DFT results

crystal & space group & case & functional & E_vac − EF [eV] \\
\hline
SnNiTm & #62 & (100) face, spin-restricted & r²SCAN & 2.8 \\
Mn2TbGe2 & #139 & (103) face & r²SCAN & 3.9 \\
TiGeSi & #15 & (010) face & r²SCAN & 4.6 \\
PtTiSi & #62 & (101) face & r²SCAN & 4.1 \\